According to DFT (PBEsol), antiferroelectric orthorhombic PbHfO3 (remark: of the electrons alone, at long wavelengths) has a refr. index of 2.48 and a refractive index anisotropy (Δn) of 0.0496.

At the BLYP level, wurtzite ZnS (P63mc) (remark: of the electrons alone, at long wavelengths) shows a refr. index of 2.43 and a refractive index anisotropy (Δn) of 0.0216. Experimentally, ZnS (phase not stated) has a refractive index of 2.37 (single value). Experimentally, ZnS (wurtzite, P63mc) has a size of the birefringence of 0.02.